MgScIr$_4$Ga$_2$ (P4/mmm), $\mathrm{Sn_{Ga}}$ (site 2 of 2), Sn doping level: 12.5%
functional: DFT (r2SCAN)
average DOS within approximately ±0.4 eV of the Fermi level: 0.162 states/eV per atom